NiAs-type vanadium phosphide
functional: DFT-PBEsol
ΔE_f: -0.9 eV/atom
observed: formation enthalpy -255.2 kJ/mol (298 K, relative to red phosphorus)